We ran PBEsol on TiSi (space group F-43m) (at 12 GPa) and found that its V/N is 20.2 Å^3/atom.